First-principles data

organosilicate glass (SiCOH) with CH2 as a quarter of its bridges (modelled as Si32C16O48H32), one HCl molecule | r²SCAN on r²SCAN+rVV10 geometries (remark: not checked against measurements; the glass is a bond-switching model) | median lowest-site insertion energy E_ins (5 cells, free-gas reference, negative = bound) -0.27 eV
silicon-rich amorphous SiN:H network in which H makes up 13% of the atoms (Si52N56H16 cell), one H2O molecule | rev-vdW-DF2 on r²SCAN+rVV10 geometries (remark: not checked against measurements; the glass is a bond-switching model; for the intact gas, which may also react with the glass) | median lowest-site insertion energy E_ins (5 cells, free-gas reference, negative = bound) -0.54 eV
glassy SiO2, one H2 molecule | r²SCAN on r²SCAN+rVV10 geometries (remark: not checked against measurements; a learned potential made the glass) | median lowest-site insertion energy E_ins (5 cells, free-gas reference, negative = bound) -0.04 eV
organosilicate glass (SiCOH) with two methyl groups to three Si (modelled as Si27C18O45H54), one Kr atom | PBE0-D3(BJ) on r²SCAN+rVV10 geometries (remark: not checked against measurements; the glass is a bond-switching model) | median lowest-site insertion energy E_ins (5 cells, free-gas reference, negative = bound) -0.24 eV
glassy Al3O3N, one H2 molecule | r²SCAN+rVV10 (remark: not checked against measurements; a learned potential made the glass; for the intact gas, which may also react with the glass) | median lowest-site insertion energy E_ins (5 cells, free-gas reference, negative = bound) 0.35 eV | E_sol + ΔZPE (lowest-energy site, free-gas reference, negative if bound, median of 5 cells) 0.51 eV
amorphous silicon oxycarbide with 9% C and no H (modelled as Si42C10O64), one Kr atom | r²SCAN on r²SCAN+rVV10 geometries (remark: not checked against measurements; the glass is a bond-switching model) | median lowest-site insertion energy E_ins (5 cells, free-gas reference, negative = bound) -0.09 eV
amorphous phosphosilicate with a 1:8 phosphorus-to-silicon atom ratio (represented by Si32P4O74), one CH4 molecule | PBE0-D3(BJ) on r²SCAN+rVV10 geometries (remark: not checked against measurements; the glass is a bond-switching model) | median lowest-site insertion energy E_ins (5 cells, free-gas reference, negative = bound) -0.29 eV
FSG (SiOF) with 7 at.% F (modeled as Si36F8O68), one He atom | PBE0-D3(BJ) on r²SCAN+rVV10 geometries (remark: not checked against measurements; the glass is a bond-switching model) | median lowest-site insertion energy E_ins (5 cells, free-gas reference, negative = bound) -0.05 eV
glassy ZrO2, one Kr atom | PBE0-D3(BJ) on r²SCAN+rVV10 geometries (remark: not checked against measurements; a learned potential made the glass) | median lowest-site insertion energy E_ins (5 cells, free-gas reference, negative = bound) 1.76 eV
hydrogenated amorphous silicon carbon nitride (SiCN:H) with 39 at.% H (model composition Si36N22C28H54), one NH3 molecule | r²SCAN+rVV10 (remark: not checked against measurements; the glass is a bond-switching model) | median lowest-site insertion energy E_ins (5 cells, free-gas reference, negative = bound) -0.58 eV | E_sol + ΔZPE (lowest-energy site, free-gas reference, negative if bound, median of 5 cells) -0.49 eV
SiO2 (amorphous, Si:OH = 6:1, model formula Si36O75H6), one Kr atom | PBE0-D3(BJ) on r²SCAN+rVV10 geometries (remark: not checked against measurements; the glass is a bond-switching model) | median lowest-site insertion energy E_ins (5 cells, free-gas reference, negative = bound) -0.29 eV
amorphous sp²-bonded BN, one Ar atom | r²SCAN on r²SCAN+rVV10 geometries (remark: not checked against measurements; the glass is a bond-switching model; in some cells counted from a lower form of the glass) | median lowest-site insertion energy E_ins (5 cells, free-gas reference, negative = bound) -0.01 eV
glassy Al2O3, one Ar atom | r²SCAN+rVV10 (remark: not checked against measurements; a learned potential made the glass; in some cells counted from a lower form of the glass) | median lowest-site insertion energy E_ins (5 cells, free-gas reference, negative = bound) 1.10 eV | E_sol + ΔZPE (lowest-energy site, free-gas reference, negative if bound, median of 5 cells) 1.13 eV
amorphous hydrogenated silicon carbide (a-SiC:H) containing 42 at.% hydrogen (Si40C44H60 model), one Xe atom | r²SCAN on r²SCAN+rVV10 geometries (remark: not checked against measurements; the glass is a bond-switching model) | median lowest-site insertion energy E_ins (5 cells, free-gas reference, negative = bound) 1.00 eV
glassy HfSiO4, one H2O molecule | rev-vdW-DF2 on r²SCAN+rVV10 geometries (remark: not checked against measurements; a learned potential made the glass; for the intact gas, which may also react with the glass) | median lowest-site insertion energy E_ins (5 cells, free-gas reference, negative = bound) -1.25 eV
borosilicate glass (BSG) with 4 B atoms per 15 Si atoms (Si30B8O72 cell), one H2 molecule | PBE0-D3(BJ) on r²SCAN+rVV10 geometries (remark: not checked against measurements; the glass is a bond-switching model) | median lowest-site insertion energy E_ins (5 cells, free-gas reference, negative = bound) -0.15 eV